Simulation summary

B1 Rb3 Se3 (space group P6_3/m, #176); HSE06 hybrid DFT; computed least direct gap 2.74 eV; density 3.13 g/cm³; energy above competing phases 43 meV/atom
Ti2VO4 (space group Fdd2); r2SCAN+U; computed least direct gap 0.74 eV
Mg8 N16 Sn7 Ti1 (space group P1, #1); HSE06 hybrid DFT; computed least direct gap 2.38 eV
chalcopyrite BeSiAs2; r2SCAN meta-GGA; computed least direct gap 1.34 eV